Calculated properties

According to DD-RSH-CAM, Pt on Ta's site in B-Ta2O5 (C2/c) has a distance from the Pt atom to its nearest neighbour, O (charge +3) of 1.90 Å, a displacement of the Pt atom from the lattice site (charge +3) of 0.21 Å, a distance from the Pt atom to its nearest neighbour, O (charge +2) of 1.90 Å, a displacement of the Pt atom from the lattice site (charge +2) of 0.21 Å, a distance from the Pt atom to its nearest neighbour, O (charge +1) of 1.91 Å and a displacement of the Pt atom from the lattice site (charge +1) of 0.20 Å.

According to RPBE//rev-vdW-DF2, the reaction (Cp)* → CHCHCHCHCH* on Si-terminated PtSi(011) (axes b < a < c) has an activation barrier from the adsorbed reactant of 1.69 eV.

At the RPBE ΔSCF on r2SCAN+rVV10 geometries level, a Si atom (in SiH3; bonded to 3 H, and to O of the surface) of reacted SiH4 (split into SiH3 (on O) and H (on Mo)) on Mo(110), with half a layer of O in threefold hollows (2×1) (coverage 0.89 per nm²) (remark: not checked against measurements; other products may be lower) shows a core-level Si 2p3/2 binding-energy shift (relative to Si bonded to 4 H in gaseous SiH4, after adding the adsorbate-free surface's work function) of -0.85 eV.

At the HSE06 ΔSCF on r2SCAN+rVV10 geometries level, a C atom (in C4H11NSi; bonded to 3 H and Si; one of 2 alike) of the adsorbed product of the step O-SiMe2(NMe2)* + H → O-SiMe2(NMeCH2)* + H2 (earlier: SiMe2(NMe2)2 binds at O-H and loses NMe2 as HNMe2) on α-cristobalite SiO2(101) with 4.9 single silanols per nm² (coverage 0.61 per nm²) (remark: not checked against measurements; the product may have lower forms) shows a core-level C 1s binding-energy shift (relative to C bonded to 3 H and Si in gaseous SiMe2(NMe2)2) of 0.38 eV.

At the ωB97M-V//ωB97X-D3(BJ) level, the reaction Si(SiH$_3$)F⁺(g) → SiF⁺(g) + SiH$_3$(g) (remark: not checked against measurements) shows a dissociation energy at 0 K of 1.41 eV.

At the rev-vdW-DF2 level, MoOCl4 adsorbed on bare Co(0001) (coverage 1.19 per nm², reacted: split into MoOCl2 (on Co) and 2 × Cl (on Co), 2 Mo-Cl bonds opened) (remark: the same calculation in r2SCAN+rVV10 missed its lab check; other products may be lower) shows a reactive adsorption energy from the gas (negative if exothermic) of -4.34 eV.

According to LAK with a full core hole on r2SCAN geometries, an O atom (neighbours Ga at 1.81 Å (which has 4 O), Zn at 1.96 Å (4 O), Zn at 1.96 Å (4 O); 2.81 Å from the defect) at an O vacancy (charge 0; the missing O was bonded to 1 In, 1 Ga and 2 Zn; nearest metals In at 1.7 Å, Ga at 1.7 Å, Zn at 2.4 Å, Zn at 2.8 Å and In at 3.6 Å) in a-InGaZnO$_4$ (remark: such values missed their lab check; a learned potential made the glass) has a shift of the onset of the O K-edge absorption (relative to the same atom without the defect) of -0.48 eV and a shift of the centroid of the O K-edge absorption (relative to the same atom without the defect) of 0.43 eV.

According to PBE0-D3(BJ)//ωB97X-D3(BJ), the gas-phase dissociative electron attachment e⁻ + GeEtCl2 → GeEtCl⁻ + Cl (remark: not checked against measurements) has a thermochemical threshold energy at 0 K of 1.70 eV.

At the a collision-limit estimate on r2SCAN-D4//PBE0-D3(BJ) level, the gas-phase reaction Nb(OiPr)5 → Nb(OiPr)4 + OiPr (remark: not checked against measurements) shows a log10 of an upper bound on the high-pressure rate constant in s⁻¹ (200 °C) of -21.0, a log10 of an upper bound on the high-pressure rate constant in s⁻¹ (300 °C) of -13.7 and a log10 of an upper bound on the high-pressure rate constant in s⁻¹ (400 °C) of -8.6.

According to PBE0-D3(BJ), the gas-phase reaction [GaMe2F]2 → 2 GaMe2F has a dissociation enthalpy at 298 K of 152.1 kJ/mol and a reaction entropy at 298 K and 1 bar of 193 J/(mol K).

According to transition-state theory on ωB97M-V//PBE0-D3(BJ), the gas-phase reaction Co(acac)2 + H2 → CoH(acac) + Hacac (acac: acetylacetonato) (remark: not checked against measurements; the saddle lies below the separated products; oxidative addition wasn't searched) has a log10 of the rate per molecule in s⁻¹ under 100 Pa of the co-reactant (200 °C) of -9.4, a log10 of the rate per molecule in s⁻¹ under 100 Pa of the co-reactant (300 °C) of -6.9 and a log10 of the rate per molecule in s⁻¹ under 100 Pa of the co-reactant (400 °C) of -5.2.

According to HSE06 (relaxed in HSE06), oxygen vacancy in amorphous In–Ga–O (In:Ga = 3:1) (E$_F$ = E$_{CBM}$, μ = ½E(O$_2$)) (remark: a learned potential made the glass; not checked against measurements; some of its traps are shallow in r2SCAN, and may ionise in a larger cell) has a standard deviation over sites of the formation energy (charge 0) of 0.42 eV.

At the rev-vdW-DF2 level, Cu(P(CH3)3)Cp adsorbed on Al-terminated θ-CuAl2(001) (remark: this method missed its lab check on binding energies) shows a harmonic free energy of adsorption at 10 Pa (200 °C) of -0.38 eV, a harmonic free energy of adsorption at 10 Pa (300 °C) of -0.09 eV and a harmonic free energy of adsorption at 10 Pa (400 °C) of 0.18 eV.

According to r²SCAN, the N_O defect in a-In-Ga-O (In/Ga = 1/5) (at the oxygen site whose three bonds to gallium measured 1.87, 1.91 and 1.92 Å before defect formation) (remark: a learned potential made the glass; not checked against measurements, and a related check on crystals missed; one site in one model) has a reaction energy of filling the O vacancy (negative if favourable) (from ½N2, charge 0 when empty and -1 when filled, Fermi level at the conduction band minimum) of -0.10 eV and a reaction energy of filling the O vacancy (negative if favourable) (from ½N2, charge +2 when empty and -1 when filled, Fermi level at the conduction band minimum) of 0.59 eV.

As measured, Si (Fd-3m) has a defect level above the valence band of 0.34 eV (for Ag, donor) and a defect level below the conduction band of 0.79 eV (for Ag, donor). According to HISS, a substitutional Ag atom in silicon-I (total magnetization (μB): 2 for q = +1, 1 for q = 0) (remark: the spin is unsure; this method missed its lab check) has a transition level above valence band (+1/0) of 0.38 eV and a transition level below conduction band (+1/0) of 1.04 eV.

According to RPBE on r2SCAN+rVV10 geometries, one K atom adsorbed on free-standing monolayer h-BN perforated by a six-atom (one-ring) hole (remark: the same calculation in r2SCAN+rVV10 missed its lab check; the saddle is unconfirmed) has an energy relative to the free atom (at the transition state for passing through) of -2.64 eV and an energy relative to an adatom on the pristine sheet (at the transition state for passing through) of -2.72 eV.